Simulation summary

Formula; Space group; Functional; Result
TaNi2Pt; Cmcm; r2SCAN meta-GGA; ρλ figure of merit along the worst transport axis 24.2 ×10⁻¹⁶ Ω m²
La2Au3Ga5; Ibam; r2SCAN meta-GGA; "⟨q_Bader⟩(La) 1.59 e; ⟨q_Bader⟩(Au) -1.20 e; ⟨q_Bader⟩(Ga) 0.08 e"
Pd7Cu2Au3; Fmmm; r2SCAN meta-GGA; "optical dielectric constant (real part, 633 nm) -11; imaginary part of the dielectric function at 633 nm 17"
NbTe2; R3m; r2SCAN+rVV10; electronic density of states N(EF) with SO coupling 0.46 per eV per atom